Calculated properties

1. TlTeS (P1, triclinic), +0.75% equibiaxial strain in (001): r2SCAN meta-GGA atomic volume 32.2 Å³ per atom